First-principles data

Crystal; Method; r(Nb-N), leaving ligand, reactant geometry [Å]; Total Wiberg-Mayer bond order to the leaving ligand; Relaxed force constant (1/compliance constant) of the scissile bond [N/m]; net Bader charge on the leaving group in the reactant [e]; Unrelaxed electronic dissociation energy [kJ/mol]
gas-phase reaction NbF5(NHMe2) → NbF5 + HNMe2; PBE0-D3(BJ); 2.340; 0.34; 113; 0.16; 175
gas-phase reaction NbO(NH2)3 → NbO(NH2)2 + NH2; PBE0-D3(BJ); 1.987; 0.98; 335; -0.54; 427